- AuNbTa [P4/nmm]: r2SCAN+SOC (remark: doubtful: it includes the strain energy of another functional's geometry) energy relative to the composition-weighted average of Nb₂Au and Ta₂Au in their P4/nmm forms 3.880 meV atom⁻¹